First-principles data

LDA run on SrGe4O9 (C2), on the lattice of CaGe4O9 finished: calculated smallest direct gap = 3.402 eV